Computed values

Q: What does DFT-r2SCAN give for Sr₂Ni₁₆Ga [R3m, rhombohedral]?
A: The 3d orbital population per Ni atom (occupied states) is 8.9, the nickel 3d band centre (filled states only, Fermi level at zero) is -2.03 eV, the 4s orbital population per Ga atom (occupied states) is 1.4, the gallium 4s band centre (filled states only, Fermi level at zero) is -7.64 eV, the 4p orbital population per Ga atom (occupied states) is 2.6 and the gallium 4p band centre (filled states only, Fermi level at zero) is -4.49 eV.

Task: estimate the DFT-r2SCAN result for Cs₂Hg(CO₃)₂ [C2/m, monoclinic].
Answer: 5p orbital population per Cs atom (occupied states) 6.0, VBM-referenced center of mass of the occupied Cs 5p partial DOS -7.14 eV, 5d orbital population per Hg atom (occupied states) 9.9, VBM-referenced center of mass of the occupied Hg 5d partial DOS -6.04 eV, 2p orbital population per C atom (occupied states) 1.4 and VBM-referenced center of mass of the occupied C 2p partial DOS -6.34 eV

Task: estimate the DFT-r2SCAN result for RuMo₂Se₄ [P-1, triclinic].
Answer: 4d orbital population per Ru atom (occupied states) 7.0, VBM-referenced center of mass of the occupied Ru 4d partial DOS -2.93 eV, 4d orbital population per Mo atom (occupied states) 5.1, VBM-referenced center of mass of the occupied Mo 4d partial DOS -2.80 eV, 4p orbital population per Se atom (occupied states) 4.3 and VBM-referenced center of mass of the occupied Se 4p partial DOS -3.24 eV

Q: What does DFT-r2SCAN give for Fe6RhIr3 [P21/m]?
A: The 3d orbital population per Fe atom (occupied states) is 6.5, the iron 3d band centre (filled states only, Fermi level at zero) is -3.55 eV, the 4d orbital population per Rh atom (occupied states) is 8.4, the rhodium 4d band centre (filled states only, Fermi level at zero) is -3.36 eV, the 5d orbital population per Ir atom (occupied states) is 8.1 and the iridium 5d band centre (filled states only, Fermi level at zero) is -3.47 eV.

Q: What does r²SCAN+rVV10 give for Rb₂TeBr₄F₂ [C2/m, monoclinic]?
A: The 4p orbital population per Br atom (occupied states) is 5.5, the VBM-referenced center of mass of the occupied Br 4p partial DOS is -1.69 eV, the 2p orbital population per F atom (occupied states) is 5.6 and the VBM-referenced center of mass of the occupied F 2p partial DOS is -3.79 eV.

Task: estimate the DFT-r2SCAN result for PdPt6In [P4/mmm].
Answer: 4d orbital population per Pd atom (occupied states) 9.3, palladium 4d band centre (filled states only, Fermi level at zero) -2.70 eV, 5d orbital population per Pt atom (occupied states) 9.0, platinum 5d band centre (filled states only, Fermi level at zero) -3.24 eV, 5s orbital population per In atom (occupied states) 1.1 and indium 5s band centre (filled states only, Fermi level at zero) -7.20 eV

Task: estimate the r²SCAN+rVV10 result for Cs₃La₂CeSe₆ [C2/m, monoclinic].
Answer: 5p orbital population per Cs atom (occupied states) 6.0, VBM-referenced center of mass of the occupied Cs 5p partial DOS -9.35 eV, 5d orbital population per La atom (occupied states) 1.7, 4f orbital population per La atom (occupied states) 0.2, VBM-referenced center of mass of the occupied La 4f partial DOS -2.02 eV and 5d orbital population per Ce atom (occupied states) 1.7

Task: estimate the r²SCAN+rVV10 result for Ba4PdBi8 [Pmm2].
Answer: 6p orbital population per Bi atom (occupied states) 3.7 and bismuth 6p band centre (filled states only, Fermi level at zero) -2.25 eV

Q: What does r²SCAN+rVV10 give for C₁₃H₂₀ClN₃O₂ [P-1, triclinic]?
A: The 2p orbital population per N atom (occupied states) is 3.8, the VBM-referenced center of mass of the occupied N 2p partial DOS is -5.74 eV, the 3p orbital population per Cl atom (occupied states) is 5.7 and the VBM-referenced center of mass of the occupied Cl 3p partial DOS is -0.74 eV.

Q: What does DFT-r2SCAN give for Ti₃Al₄C₆ [R-3m, rhombohedral]?
A: The 3d orbital population per Ti atom (occupied states) is 2.7, the titanium 3d band centre (filled states only, Fermi level at zero) is -3.07 eV, the 3p orbital population per Al atom (occupied states) is 1.5, the 2p orbital population per C atom (occupied states) is 3.7 and the carbon 2p band centre (filled states only, Fermi level at zero) is -2.93 eV.

Q: What does DFT-r2SCAN give for Ag₂Au₄Sn [Cmmm, orthorhombic]?
A: The 5p orbital population per Sn atom (occupied states) is 2.8 and the tin 5p band centre (filled states only, Fermi level at zero) is -3.91 eV.

Q: What does DFT-r2SCAN give for LaPdZn₁₁ [C2/m, monoclinic]?
A: The 3d orbital population per Zn atom (occupied states) is 10 and the zinc 3d band centre (filled states only, Fermi level at zero) is -7.56 eV.

Task: estimate the DFT-r2SCAN result for VAl₂ [I4₁/amd, tetragonal].
Answer: 3d orbital population per V atom (occupied states) 4.2, vanadium 3d band centre (filled states only, Fermi level at zero) -1.76 eV, 3p orbital population per Al atom (occupied states) 2.3 and aluminum 3p band centre (filled states only, Fermi level at zero) -4.15 eV

Task: estimate the DFT-r2SCAN result for ZrIrPdGa [F-43m, cubic].
Answer: 4d orbital population per Zr atom (occupied states) 2.9, zirconium 4d band centre (filled states only, Fermi level at zero) -3.41 eV, 5d orbital population per Ir atom (occupied states) 8.0, iridium 5d band centre (filled states only, Fermi level at zero) -3.10 eV, 4d orbital population per Pd atom (occupied states) 9.2 and palladium 4d band centre (filled states only, Fermi level at zero) -3.88 eV

Task: estimate the DFT-r2SCAN result for Sr3HfRuO7 [I4mm].
Answer: 5d orbital population per Hf atom (occupied states) 1.8, hafnium 5d band centre (filled states only, Fermi level at zero) -4.85 eV, 4d orbital population per Ru atom (occupied states) 5.9, ruthenium 4d band centre (filled states only, Fermi level at zero) -4.10 eV, 2p orbital population per O atom (occupied states) 5.1 and oxygen 2p band centre (filled states only, Fermi level at zero) -3.79 eV

Q: What does DFT-r2SCAN give for type-IV clathrate Si [P6/mmm]?
A: The 3p orbital population per Si atom (occupied states) is 2.8 and the VBM-referenced center of mass of the occupied Si 3p partial DOS is -2.89 eV.

Task: estimate the r²SCAN+rVV10 result for Cs₂GeOSeS [C2/m, monoclinic].
Answer: 5p orbital population per Cs atom (occupied states) 6.0, VBM-referenced center of mass of the occupied Cs 5p partial DOS -7.64 eV, 4s orbital population per Ge atom (occupied states) 0.9, VBM-referenced center of mass of the occupied Ge 4s partial DOS -8.57 eV, 4p orbital population per Ge atom (occupied states) 1.6 and VBM-referenced center of mass of the occupied Ge 4p partial DOS -4.67 eV

Task: estimate the DFT-r2SCAN result for ordered Hf₀.₅Zr₀.₅Sn₂ [Amm2, orthorhombic].
Answer: 5p orbital population per Sn atom (occupied states) 2.7 and tin 5p band centre (filled states only, Fermi level at zero) -3.76 eV

Task: estimate the DFT-r2SCAN result for Ba₆Ir₂Ag [P-31m, trigonal].
Answer: 5p orbital population per Ba atom (occupied states) 6.0, barium 5p band centre (filled states only, Fermi level at zero) -13.93 eV, 5d orbital population per Ir atom (occupied states) 8.9, iridium 5d band centre (filled states only, Fermi level at zero) -1.71 eV, 4d orbital population per Ag atom (occupied states) 9.9 and silver 4d band centre (filled states only, Fermi level at zero) -4.77 eV

Task: estimate the DFT-r2SCAN result for LaCu4Ag8 [I4/mmm].
Answer: 4d orbital population per Ag atom (occupied states) 9.8 and silver 4d band centre (filled states only, Fermi level at zero) -5.07 eV

Q: What does DFT-r2SCAN give for BaNiIrGe2 [I-4m2]?
A: The 4s orbital population per Ge atom (occupied states) is 1.6, the germanium 4s band centre (filled states only, Fermi level at zero) is -9.08 eV, the 4p orbital population per Ge atom (occupied states) is 3.2 and the germanium 4p band centre (filled states only, Fermi level at zero) is -3.45 eV.

Task: estimate the DFT-r2SCAN result for Bi24O33(AsO4)2 [P222].
Answer: 4p orbital population per As atom (occupied states) 1.2, VBM-referenced center of mass of the occupied As 4p partial DOS -5.54 eV, 2p orbital population per O atom (occupied states) 5.0 and VBM-referenced center of mass of the occupied O 2p partial DOS -3.13 eV

Q: What does DFT-r2SCAN give for Cr2CoIr8 [C2/m]?
A: The 3d orbital population per Cr atom (occupied states) is 5.0, the chromium 3d band centre (filled states only, Fermi level at zero) is -2.39 eV, the 3d orbital population per Co atom (occupied states) is 7.6, the cobalt 3d band centre (filled states only, Fermi level at zero) is -2.95 eV, the 5d orbital population per Ir atom (occupied states) is 7.9 and the iridium 5d band centre (filled states only, Fermi level at zero) is -3.76 eV.

Q: What does r²SCAN+rVV10 give for Ba4MgRh2Cu [P-6m2]?
A: The 5p orbital population per Ba atom (occupied states) is 6.0, the barium 5p band centre (filled states only, Fermi level at zero) is -14.14 eV, the 4d orbital population per Rh atom (occupied states) is 9.0, the rhodium 4d band centre (filled states only, Fermi level at zero) is -1.83 eV, the 3d orbital population per Cu atom (occupied states) is 9.8 and the copper 3d band centre (filled states only, Fermi level at zero) is -2.85 eV.